Simulation summary

Q: What does PBEsol ΔSCF on r²SCAN+rVV10 geometries give for a surface Ru atom (bonded to 2 H and 9 Ru; 0.1 Å above the adsorbate-free surface's top heavy atom) beside intact adsorbed H2 on bare (0001)-oriented ruthenium surface (coverage 0.99 per nm²) (remark: partly dissociated, with a bond stretched by over 18%; at best metastable, as a reacted form is lower)?
A: The Ru 3d5/2 XPS peak position on a Fermi-referenced binding-energy scale calibrated with one measured line is 279.78 eV and the binding energy offset of the ruthenium 3d5/2 photoemission peak from the substrate's own peak is -0.21 eV.